Simulation summary

Task: estimate the r2SCAN+rVV10 result for PbF<sub>4</sub> (lead tetrafluoride) (R-3c).
Answer: shear modulus 10.2 GPa and Young's modulus 26.7 GPa

Q: What does DFT-r2SCAN give for Li<sub>2</sub>SiF<sub>6</sub> (lithium hexafluorosilicate) (P321)?
A: The shear modulus is 31 GPa and the Young's modulus is 78 GPa.

Q: What does DFT-r2SCAN give for intermetallic KTmPb<sub>2</sub> (P4/mmm) (ISPIN = 1)?
A: The shear modulus is 21.6 GPa and the Young's modulus is 53.2 GPa.

Task: estimate the DFT-r2SCAN result for Li2CeN2 (P-3m1).
Answer: shear modulus 68 GPa

Q: What does r2SCAN+rVV10 give for Zn(OH)Br (P2<sub>1</sub>2<sub>1</sub>2<sub>1</sub>)?
A: The shear modulus is 7.1 GPa and the Young's modulus is 18.7 GPa.

Task: estimate the DFT-r2SCAN result for Ce<sub>2</sub>N<sub>2</sub>S (P-3m1).
Answer: shear modulus 62.4 GPa and Young's modulus 160 GPa

As measured, NaAlSiO4 (nepheline, P63) has a shear modulus of 28.2 GPa (natural mineral, Southeast Tuva) and a Young's modulus of 77.4 GPa (natural mineral, Vishnevya Mts).
Q: What does DFT-r2SCAN give for NaAlSiO4 (I-4)?
A: The shear modulus is 36 GPa and the Young's modulus is 90.4 GPa.

Task: estimate the DFT-r2SCAN result for Th4Si3Te2 (P-6m2).
Answer: shear modulus 38 GPa and Young's modulus 99 GPa

Q: What does DFT-r2SCAN give for the sodium lead fluoride NaPbF<sub>3</sub> (P6<sub>3</sub>)?
A: The shear modulus is 18.3 GPa and the Young's modulus is 44.9 GPa.

Experimentally, ZrO2 (P42/nmc) has a Young's modulus of 205 GPa (298 K, partially stabilised with 3 mol% Y2O3). Experimentally, ZrO2 (phase not stated) has a shear modulus of 95 GPa (ceramic, 298 K, dense, CaO-stabilised).
Q: What does r2SCAN+rVV10 give for tetragonal zirconia?
A: The shear modulus is 78.6 GPa and the Young's modulus is 208 GPa.

Q: What does DFT-r2SCAN give for LuHf2Rh2Sb3 (Imm2)?
A: The shear modulus is 54 GPa and the Young's modulus is 140 GPa.

Task: estimate the r2SCAN+rVV10 result for CsBrClF (Cm).
Answer: shear modulus 4.5 GPa and Young's modulus 12.3 GPa

Task: estimate the r2SCAN+U result for the lanthanum cobalt gallium oxide La<sub>2</sub>CoGaO<sub>6</sub> (R-3) (ISPIN = 1).
Answer: shear modulus 71.5 GPa and Young's modulus 191 GPa

Q: What does r2SCAN+rVV10 give for the barium beryllium aluminum iodide BaBeAlI<sub>7</sub> (P1)?
A: The shear modulus is 4.5 GPa and the Young's modulus is 11.8 GPa.

Task: estimate the DFT-r2SCAN result for YbAl2ThO6 (Pmn21).
Answer: shear modulus 115 GPa and Young's modulus 290 GPa

Task: estimate the DFT-r2SCAN result for half-Heusler HfPdSn.
Answer: shear modulus 64.6 GPa and Young's modulus 167 GPa